Calculated properties

crystal; space group; case; method; remark; isotropic ¹¹⁹Sn hyperfine coupling constant A_iso [MHz]; anisotropic ¹¹⁹Sn hyperfine coupling constant b (A∥ = a + 2b) [MHz]
rutile SnO2; P42/mnm; Ir on Sn's site, charge +2, spin 1/2, about D2h symmetry, nucleus: Sn with 6 O at 2.04 to 2.24 Å, 3.77 Å from the atom with the most spin, mean of 4 alike; DD-PBE0 on HSE06 geometries; the isotropic part lacks core polarization; 10.9; -3.98